Formula & Space group & System & Theory & Remark & Calculated occupied-unoccupied gap [eV] & net spin magnetisation per cell [μ_B] \\
\hline
barium bismuth oxide (BaBiO$_{3}$) & R3 & Se atom occupying a Bi lattice site (site 2 of 2), 1 out of 8 & DFT-HSE06 & doubtful: two programs disagree under PBEsol & 1.088 & 1 \\